Calculated properties

According to r2SCAN, Ni2SnSb (space group Amm2) has a heat of formation of -0.10 eV atom⁻¹. At the PBEsol level, tetragonal CaNi2GeSi (space group P4/nmm) shows a heat of formation of -0.62 eV atom⁻¹. At the MS0 level, hexagonal RbInAsH (space group P63mc) (remark: doubtful: it includes the strain energy of another functional's geometry) shows a heat of formation of -0.40 eV atom⁻¹. At the r2SCAN level, hexagonal YSiGe (space group P6/mmm) ((4,4) superlattice) shows a heat of formation of -0.51 eV atom⁻¹. According to PET-OMat-S (machine-learned potential), trigonal SrEu2Bi2 (space group P-3m1) has a heat of formation of -0.84 eV atom⁻¹. At the r2SCAN level, NaLiCa2Cl6 (space group R3) (2 + 2 superlattice) shows a heat of formation of -2.45 eV atom⁻¹. At the PET-MAD-S 1.6 (machine-learned potential) level, rhombohedral Ta2GaC (space group R3m) shows a heat of formation of -0.59 eV atom⁻¹. According to PBEsol, orthorhombic MgZnSn2Sb4 (space group P2221) ((2,2) superlattice) has a heat of formation of -0.05 eV atom⁻¹. According to PBEsol, orthorhombic Mn2FeIr2CoAlGa (space group Pmm2) ((1,1) superlattice) has a heat of formation of -0.32 eV atom⁻¹. At the vdW-DF3-opt1 level, monoclinic In2SeS (space group P2/m) ((1,1) superlattice) (remark: doubtful: it relaxed to a cell whose proportions differ from the given one's by over 8%) shows a heat of formation of -0.56 eV atom⁻¹. According to PBEsol, cubic MgVIrZn (space group F-43m) has a heat of formation of -0.24 eV atom⁻¹. According to HSE06, rhombohedral GeZrO3 (space group R3m) has a heat of formation of -2.55 eV atom⁻¹. According to PBEsol, rhombohedral Gd2Ir3Rh3C2 (space group R-3m) ((1,1) superlattice) has a heat of formation of -0.36 eV atom⁻¹. According to HSE06, ReWTe4 (space group P-3m1) (2 + 2 superlattice) (remark: doubtful: it includes the strain energy of another functional's geometry) has a heat of formation of 0.00 eV atom⁻¹. According to HSE06, orthorhombic Pd4Ag2AlGa (space group Pmmm) ((2,2) superlattice) has a heat of formation of -0.67 eV atom⁻¹. According to HSE06, trigonal ZrNiCuAl (space group P-3m1) has a heat of formation of -0.52 eV atom⁻¹. According to HSE06, cubic LiCoIrSi (space group F-43m) ((1,1) superlattice) has a heat of formation of -0.55 eV atom⁻¹. According to r2SCAN, tetragonal CoRuCuAl2 (space group P4mm) ((1,1) superlattice) has a heat of formation of -0.33 eV atom⁻¹. At the AM05 level, rhombohedral V3Mo3RhGa (space group R3) ((1,1) superlattice) (remark: doubtful: it includes the strain energy of another functional's geometry) shows a heat of formation of -0.20 eV atom⁻¹. According to PET-MAD-S 1.6 (machine-learned potential), rhombohedral Y3Sc3Zn2N2 (space group R-3m) ((2,2) superlattice) has a heat of formation of -0.98 eV atom⁻¹. According to PBEsol, monoclinic Mg2Zn2Cd2S4TeSe (space group Cm) ((2,2) superlattice) has a heat of formation of -0.82 eV atom⁻¹. At the PET-MAD-S 1.6 (machine-learned potential) level, MgZr2 (space group R-3m) shows a heat of formation of 0.04 eV atom⁻¹. Experimentally, MgSiO3 (enstatite, Pbca) has a formation enthalpy of -1545.6 kJ/mol (298.15 K). At the MACE-MPA-0 (machine-learned potential) level, MgSiO3 post-perovskite (space group Cmcm) shows a heat of formation of -2.70 eV atom⁻¹. According to r2SCAN, MnRhCoGa (space group F-43m) has a heat of formation of -0.45 eV atom⁻¹.